First-principles data

Tl2AgKO2 (Cm, #8) / HSE / mean electron mass: 0.36 electron masses
TaRu3Al2 (P4/mmm) / r²SCAN / lattice constant a: 3.071 Å / lattice constant c: 9.016 Å / density: 10.51 g/cm³ / mean distance to the nearest neighbour: 2.625 Å / mean distance from Al to its 14 nearest neighbours: 2.803 Å